First-principles data

monoclinic Br$_{4}$HgInPbTl in Cm by r2SCAN → mean separation ⟨d⟩ between thallium and its 8 closest neighbors 3.404 Å, mean separation ⟨d⟩ between indium and its 8 closest neighbors 3.356 Å